DFT results

vdW-DF-cx gives N substituting for C (next to 4 Hf and 2 V) in VHf2NbC4 (space group Pmmm) (25% N) a density of states within about 0.4 eV of the Fermi energy of 0.481 states/eV per atom.

LDA gives In substituting for Si (next to 1 Co and 3 Ni) in Co2NiSi6 (space group P-3m1) (16.7% In) a density of states within about 0.4 eV of the Fermi energy of 0.354 states/eV per atom.

GGA-PBEsol predicts that PdTeSe (space group P213) has a density of states within about 0.4 eV of the Fermi energy of 0.536 states/eV per atom and an alloy formation enthalpy from the Pa-3 parent compounds PdTe2 and PdSe2 of -4.575 meV atom⁻¹.

GGA-PBE gives neutral H in an interstitial position (H_i) in AlB2-type MgB2 (24-site supercell) a density of states within about 0.4 eV of the Fermi energy of 0.197 states/eV per atom.

GGA-PBE predicts that ReWO6 (space group P4/mmm, No. 123) (remark: doubtful) has a density of states within about 0.4 eV of the Fermi energy of 0.165 states/eV per atom.

r2SCAN+D3(BJ) predicts that Ba4BiP (space group Cmcm) has a density of states within about 0.4 eV of the Fermi energy of 0.534 states/eV per atom.

GGA-PBEsol predicts that Li2CdPd (space group Fm-3m) has a density of states within about 0.4 eV of the Fermi energy of 0.320 states/eV per atom.

LDA gives N substituting for S (N_S) (site 4 of 4) in Mo3NbS8 (space group Imm2, No. 44) (N doping level: 3.12%) (remark: doubtful: the average over energy may be far from the value at the Fermi level itself, and can even change the other way) a density of states within about 0.4 eV of the Fermi energy of 0.246 states/eV per atom.

r²SCAN predicts that Hf substituting for Zr in C15 ZrV2 (space group Fd-3m) (1 in 8) has a density of states within about 0.4 eV of the Fermi energy of 1.961 states/eV per atom.

GGA-PBE predicts that Ni2Fe (space group I4/mmm, No. 139) has a density of states within about 0.4 eV of the Fermi energy of 0.984 states/eV per atom, a spin polarization around the Fermi energy of -52.20 % and a highest spin moment of any atom of 2.689 μB.

SCAN gives TiZrSi4 (space group Pm, No. 6) a density of states within about 0.4 eV of the Fermi energy of 0.253 states/eV per atom.

RPBE gives H substituting for N (H_N) in Ta2CN (space group Pmma, No. 51) (1/8 substitution) a density of states within about 0.4 eV of the Fermi energy of 0.474 states/eV per atom.

GGA-PBEsol predicts that Sb substituting for Te (Sb_Te) in PtPdSTe (space group Pmm2, No. 25) (Sb doping level: 25%) has a density of states within about 0.4 eV of the Fermi energy of 0.360 states/eV per atom.

r²SCAN predicts that a neutral Sc vacancy (V_Sc) (12-fold site) in GaSc6Te2 (space group P-62m, No. 189) (27-site supercell) has a density of states within about 0.4 eV of the Fermi energy of 0.929 states/eV per atom.

optB88-vdW predicts that CoMnNa2As2 (space group P-4m2, No. 115) (remark: doubtful) has a density of states within about 0.4 eV of the Fermi energy of 0.583 states/eV per atom, a spin polarization around the Fermi energy of -3.16 % and a highest spin moment of any atom of 2.172 μB.

r²SCAN gives a neutral Sc vacancy (V_Sc) (site 2 of 3) in Sc5N4P (space group R-3m, No. 166) (30-site supercell) a density of states within about 0.4 eV of the Fermi energy of 0.093 states/eV per atom.

GGA-PBEsol gives In substituting for Ti (site 2 of 2) in NbTi3O8 (space group Cmmm) (1 in 6) a density of states within about 0.4 eV of the Fermi energy of 0.386 states/eV per atom.

GFN1-xTB (tight binding) gives a two-dimensional structure of TiSe2 a density of states within about 0.4 eV of the Fermi energy of 0.923 states/eV per atom.

r²SCAN predicts that Ge substituting for Sb (Ge_Sb) (site 2 of 2) in In3PSb2 (space group P3m1, No. 156) (Ge doping level: 12.5%) has a density of states within about 0.4 eV of the Fermi energy of 0.139 states/eV per atom.

r²SCAN gives neutral antisite Sb on the Pd sublattice (Sb_Pd) in BiPd2Sb (space group P-6m2, No. 187) (32-site supercell) a density of states within about 0.4 eV of the Fermi energy of 0.453 states/eV per atom.

PBE+D3(BJ) gives Pb3In3Na2 (space group Pmmm, No. 47) a density of states within about 0.4 eV of the Fermi energy of 0.497 states/eV per atom.

revTPSS gives In substituting for Zn (In_Zn) (site 3 of 3) in Zn5Cd (space group P-6m2, No. 187) (1/20 substitution) a density of states within about 0.4 eV of the Fermi energy of 0.298 states/eV per atom.

PW91 gives W substituting for Ta (W_Ta) in Nb2TaN3 (space group Amm2, No. 38) (W doping level: 11.1%) a density of states within about 0.4 eV of the Fermi energy of 0.086 states/eV per atom.

r²SCAN gives SnInAu (space group Amm2, No. 38) a density of states within about 0.4 eV of the Fermi energy of 0.354 states/eV per atom.

GGA-PBEsol gives a neutral Y vacancy (V_Y) in HgY (space group Pm-3m, No. 221) (32-site supercell) a density of states within about 0.4 eV of the Fermi energy of 0.909 states/eV per atom.

r²SCAN gives a neutral Al-on-Ti antisite in TiTaAg3Al3 (space group Pmm2) (32-atom cell) a density of states within about 0.4 eV of the Fermi energy of 0.587 states/eV per atom.

vdW-DF2 gives a neutral Hf vacancy (V_Hf) (site 1 of 3) in ZrHf5N6 (space group P2/m, No. 10) (24-site supercell) a density of states within about 0.4 eV of the Fermi energy of 0.254 states/eV per atom.

LDA predicts that PtAgPb (space group Imma) has a density of states within about 0.4 eV of the Fermi energy of 0.575 states/eV per atom.

GGA-PBE gives Sn substituting for In (Sn_In) in InGaAsBi (space group Pmm2, No. 25) (Sn doping level: 12.5%) a density of states within about 0.4 eV of the Fermi energy of 0.157 states/eV per atom.

GGA-PBEsol predicts that Ge substituting for Si (Ge_Si) in FeB-type TiSi (Ge doping level: 25%) has a density of states within about 0.4 eV of the Fermi energy of 0.430 states/eV per atom.

GGA-PBEsol gives a neutral Nb vacancy in TiNbO4 (space group Cmmm) (24-atom cell) (remark: doubtful) a density of states within about 0.4 eV of the Fermi energy of 0.217 states/eV per atom.

WC gives Sc3HfN4 (space group Pm-3m, No. 221) (remark: doubtful) a density of states within about 0.4 eV of the Fermi energy of 0.143 states/eV per atom.